crystal; space group; method; cell volume per atom [Å³/atom]
Co2Th; P6/mmm, hexagonal; PET-OMat-S (machine-learned potential); 17.9